First-principles data

ordered In0.8Al0.2P0.4As0.6 in C2, no. 5, (100) slab, 9.4 Å thick / PBEsol / mean distance to the closest neighbouring atom: 2.517 Å / film thickness (nucleus to nucleus): 9.181 Å / minimum nearest-neighbour distance: 2.373 Å
RuNiSi4 in P4/mmm, no. 123, (101) slab, 9.6 Å thick / PBE / mean distance to the closest neighbouring atom: 2.350 Å / film thickness (nucleus to nucleus): 7.761 Å / minimum nearest-neighbour distance: 2.299 Å
Ba2Sn in Pnma, (010) surface, 11.4 Å film / PBE / mean distance to the closest neighbouring atom: 3.475 Å / film thickness (nucleus to nucleus): 9.334 Å / minimum nearest-neighbour distance: 3.417 Å
cubic gallium antimonide, (110) slab, 8.6 Å thick / LDA / mean distance to the closest neighbouring atom: 2.614 Å / film thickness (nucleus to nucleus): 7.011 Å / minimum nearest-neighbour distance: 2.602 Å
Mg3ZnO4 in C2/m, (010) surface, 4.5 Å film / PBE / mean distance to the closest neighbouring atom: 2.048 Å / film thickness (nucleus to nucleus): 2.968 Å / minimum nearest-neighbour distance: 1.990 Å
zinc-blende gallium nitride, (110) slab, 8.0 Å thick / PBE / mean distance to the closest neighbouring atom: 1.922 Å / film thickness (nucleus to nucleus): 6.508 Å / minimum nearest-neighbour distance: 1.862 Å
zinc-blende ZnSe in F-43m, no. 216, (110) slab, 14.2 Å thick / PBE / mean distance to the closest neighbouring atom: 2.448 Å / film thickness (nucleus to nucleus): 12.48 Å / minimum nearest-neighbour distance: 2.412 Å
PtCu4 in Immm, (001) surface, 13.2 Å film / PBE / mean distance to the closest neighbouring atom: 2.544 Å / film thickness (nucleus to nucleus): 11.74 Å / minimum nearest-neighbour distance: 2.528 Å
NbSiC2 in R3m, (11-20) surface, 6.4 Å film / r2SCAN / mean distance to the closest neighbouring atom: 1.886 Å / film thickness (nucleus to nucleus): 4.847 Å / minimum nearest-neighbour distance: 1.794 Å
sinoite (disilicon dinitride oxide), (110) slab, 4.7 Å thick / r2SCAN / mean distance to the closest neighbouring atom: 1.627 Å / film thickness (nucleus to nucleus): 3.088 Å / minimum nearest-neighbour distance: 1.597 Å
Cu, (001) film, about 14 Å thick, with Ru for the outermost Cu / PBEsol / mean distance to the closest neighbouring atom: 2.516 Å / distance between the outermost atomic planes: 12.89 Å / substituent–host NN distance in the slab: 2.638 Å
TaNb2N3 in Amm2, no. 38, (010) slab, 7.3 Å thick / PBEsol / mean distance to the closest neighbouring atom: 2.130 Å / film thickness (nucleus to nucleus): 5.698 Å / minimum nearest-neighbour distance: 2.037 Å
In4Se3S in Cm, sheet, 2 layers / r2SCAN+D3(BJ) / mean distance to the closest neighbouring atom: 2.599 Å / distance between the outermost atomic planes: 13.78 Å / average interlayer distance d: 8.406 Å
TaWO4 in I41md, (110) surface, 7.4 Å film / PBEsol / mean distance to the closest neighbouring atom: 1.946 Å / film thickness (nucleus to nucleus): 7.641 Å / minimum nearest-neighbour distance: 1.875 Å
ordered Ni2Ge0.5Si0.5, (010) slab, ca. 10 Å thick, in the ordered crystal's own setting, outermost Ge sites occupied by Pt / PBEsol / mean distance to the closest neighbouring atom: 2.308 Å / distance between the outermost atomic planes: 9.241 Å / substituent–host NN distance in the slab: 2.455 Å
Li2PdO2 in Immm, no. 71, (010) slab, 7.6 Å thick / PBE / mean distance to the closest neighbouring atom: 1.941 Å / film thickness (nucleus to nucleus): 5.684 Å / minimum nearest-neighbour distance: 1.895 Å
ordered MoS0.25Te1.75 in Pm, no. 6, free-standing 2D crystal, 2 layers thick / PBE+D3(BJ) / mean distance to the closest neighbouring atom: 2.664 Å / distance between the outermost atomic planes: 23.71 Å / average interlayer distance d: 13.23 Å
ScBSe3 in I-4m2, (100) surface, 5.4 Å film / PBEsol / mean distance to the closest neighbouring atom: 2.226 Å / film thickness (nucleus to nucleus): 3.954 Å / minimum nearest-neighbour distance: 1.674 Å
Sr2PdO3, (001) slab, roughly 13 Å in thickness, outermost Sr sites occupied by Ba / PBEsol / mean distance to the closest neighbouring atom: 2.201 Å / distance between the outermost atomic planes: 10.54 Å / substituent–host NN distance in the slab: 2.655 Å
CuAl3 in R-3m, no. 166, (010) slab, 8.4 Å thick / PBEsol / mean distance to the closest neighbouring atom: 2.573 Å / film thickness (nucleus to nucleus): 6.879 Å / minimum nearest-neighbour distance: 2.447 Å
Si2CGe in Pmn21, (100) surface, 9.7 Å film / PBEsol / mean distance to the closest neighbouring atom: 2.001 Å / film thickness (nucleus to nucleus): 9.719 Å / minimum nearest-neighbour distance: 1.789 Å
omega-phase titanium, (11-20) slab, 11.3 Å thick / PBEsol / mean distance to the closest neighbouring atom: 2.631 Å / film thickness (nucleus to nucleus): 8.911 Å / minimum nearest-neighbour distance: 2.542 Å
PbTl2GeTe2 in R3m, no. 160, free-standing 2D crystal, 1 monolayer / PBE+D3(BJ) / mean distance to the closest neighbouring atom: 2.822 Å / distance between the outermost atomic planes: 9.327 Å / a-axis lattice constant: 4.476 Å
ordered SrZr0.5Ti0.5O3 in I4/m, no. 87, (100) slab, 11.4 Å thick / PBE / mean distance to the closest neighbouring atom: 2.061 Å / film thickness (nucleus to nucleus): 10.55 Å / minimum nearest-neighbour distance: 1.776 Å